First-principles data

We ran PBEsol on HSE06 geometries on Si-site Ge paired with Cu in an interstitial position in alpha-quartz silica in P3₂21 (charge +2, spin 1/2, about C1 symmetry, nucleus: O with 1 Si at 1.68 Å, 1 Ge at 1.78 Å and 1 Cu at 2.16 Å, 2.16 Å from the atom with the most spin) (remark: the sign means little, as η is near 1) and found that its ¹⁷O NQCC is 5.72 MHz.
When Hf-site Sn paired with an O self-interstitial in monoclinic hafnium oxide in P2₁/c (charge -1, spin 1/2, about C1 symmetry, nucleus: O with 1 O at 2.04 Å and 3 Hf at 2.08 to 2.20 Å, 2.04 Å from the atom with the most spin) is calculated with HSE (remark: this charge is never the stable one), the p contribution to the site's PAW-sphere spin magnetisation is 0.329 electrons.
We ran PBEsol ΔSCF on r²SCAN+rVV10 geometries on a surface Zn atom (bonded to 4 O; 1.3 Å below the adsorbate-free surface's top heavy atom; one of 2 alike) beside intact adsorbed H2O2 on hydroxylated wurtzite ZnO(0001), with 5.6 bridging OH per nm² (coverage 0.92 per nm²) (remark: the slab has an unscreened polarization field; the slab's own field lowers the top's lines by roughly 0.2 eV against the substrate's; at best metastable, as a reacted form is lower; a bond of the surface opens) and found that its zinc 2p3/2 core-electron binding energy shift (ΔCEBE) from the same level in the substrate is 0.54 eV.
We ran r²SCAN molecular dynamics on one impact of a neutral 25 eV Xe atom on (2×1)-O phase on Mo(110), with half a monolayer of O in threefold hollow sites (incident along the normal, on a line that passes 0.97 Å from Mo 0.1 Å below the top and 1.70 Å from Mo at the top, slab at 0 K) (remark: not checked against measurements; one trajectory, not a mean) and found that its exit energy of the reflected Xe is 1.87 eV, its scattered Xe energy normalized to its incident energy is 7.5 %, its angle of emergence of the backscattered Xe from the normal is 15 deg and its lab-frame scattering angle of reflected Xe w.r.t. its incident direction is 165 deg.